- Hf2ZrTa2Fe2Os5Ir3Al5(32-1) surface in C2, monoclinic, without spin polarization: r2SCAN (remark: may be polar) surface energy σ 2.80 J/m²
- Li2BeO2 in P21/c: r2SCAN net magnetic moment μ 0.00 μB/atom
- Mg7Be16N15 in P-1, triclinic: SCAN net magnetic moment μ 0.00 μB/atom
- KTlIn6Ga4O16 in P2/m, monoclinic: r2SCAN average surface energy γ_avg of the Wulff particle 0.37 J/m², relative area of the most exposed facet family in the Wulff construction 77 %, flatness of the crystal's equilibrium form 5.75, elongation ratio of the Wulff shape 1.17, ECS sphericity 0.54, formation energy at a particle size of 5 nm -1.773 eV atom⁻¹